ZnInGaO4 (R3m), Fe on In's site, ordered model, neutral, 5 unpaired electrons, 1e20 defects/cm³ by PBEsol (partly with r²SCAN force constants) + T-matrix and Boltzmann transport (remark: the same calculation in r2SCAN missed its lab check; leaves out scattering by the defect's spin or reorientation; the real, disordered material conducts heat much less well) => average phonon-defect relaxation rate 1/τ at 0.5 THz, force-constant change only 0.0045 ns⁻¹, average phonon-defect relaxation rate 1/τ at 1 THz, force-constant change only 0.069 ns⁻¹, average phonon-defect relaxation rate 1/τ at 1.5 THz, force-constant change only 0.35 ns⁻¹, average phonon-defect relaxation rate 1/τ at 2 THz, force-constant change only 1.8 ns⁻¹, average phonon-defect relaxation rate 1/τ at 3 THz, force-constant change only 18 ns⁻¹, average phonon-defect relaxation rate 1/τ at 4 THz, force-constant change only 36 ns⁻¹
a-SiO2 slab with 4.1 surface OH per nm², HfCl4 adsorbed on a full inhibitor layer of methanesulfonic acid (bound by MeSO3H + OH* → CH3SO3* + H2O; 3.4 per nm²), supercell area of 1.45 nm² by r²SCAN+rVV10 (remark: not checked against measurements; one patch of a glass that a learned potential made; the slab has a lower form) => adsorption energy for molecular (undissociated) adsorption, negative if favourable -1.33 eV
gas-phase dissociative electron attachment e⁻ + Ti(SiH3)(OMe)3 → Ti(SiH3)(OMe)2 + OCH3⁻ by r²SCAN-D4//ωB97X-D3(BJ) (remark: not checked against measurements) => thermochemical threshold at 0 K 3.05 eV
aqueous scission of the scandium–oxygen bond in ScF2(H2O)-OSc(OH)2(H2O) (a molecular model for Sc2O3) by HF in the presence of H3O⁺, 3 additional H2O treated explicitly, pre-associated etchant at 1 mol dm⁻³, initial addition of the new group to the metal as an alternative to the lowest route found by ωB97M-V/SMD//B3LYP-D4 (remark: this method missed its lab check; the metal has fewer neighbors than in many solids, so may react far more easily than its film; the metal may hold too few waters; ωB97M-V's barriers on metals are below measured ones; forms with a further bridge, which can be much lower, were left out) => ΔG‡(25 °C, largest rise from reactants or any earlier minimum) 51.4 kJ mol⁻¹
initially clean Si(100)-p(2×2) with buckled dimers after adsorption of 3.4 Cl atoms per nm², removal of one surface atom as SiCl(g), cell area 1.18 nm² by RPBE//r²SCAN+rVV10 (remark: not checked against measurements; an upper bound) => ΔE_rem (minimum over sites found, any ligands supplied by the surface) 4.95 eV
S substituting for one Ru atom 3.9 Å beneath the stepped Ru(10-15) surface by BEEF-vdW on rescaled rev-vdW-DF2 geometries (remark: the same calculation in rev-vdW-DF2 missed its lab check on pure metals) => formation energy of substitutional S on the Ru site relative to H2S(g) − H2(g) and Ru(s) 1.90 eV
pristine Mo(110), MoO2Cl2 adsorbed on a full inhibitor layer of ethanethiol (bound by EtSH → C2H5S* + ½ H2; 5.9 per nm²), less one molecule per cell,, supercell area of 1.54 nm² by transition-state theory on r²SCAN+rVV10 (remark: not checked against measurements; it binds more strongly between the inhibitors; the adsorbed precursor is ionized, so this holds only at about one per cell; with estimated vibrations) => activation energy for molecular desorption from the Arrhenius equation at 400 °C 1.10 eV, lg(A/s⁻¹) for desorption of the undissociated molecule, T = 400 °C 16.4, lg(k_des/s⁻¹), molecular desorption, T = 250 °C 5.8, lg(k_des/s⁻¹), molecular desorption, T = 400 °C 8.2, lg(k_des/s⁻¹), molecular desorption, T = 550 °C 9.7
4H-silicon carbide (P6_3mc, #186), defect pair of a nitrogen atom occupying a carbon lattice site and the silicon vacancy, 4H polytype, charge -2, spin 1/2, on the hexagonal site of C and the quasi-cubic site of Si, about C1 symmetry, nucleus: C with 3 Si at 1.83 to 1.84 Å, with the most spin by PBEsol on HSE06 geometries => ¹³C Fermi contact term a 84.9 MHz, axial component b of the carbon-13 hyperfine tensor (A∥ = a + 2b) 46.7 MHz, Voronoi spin population of the atom 0.540 electrons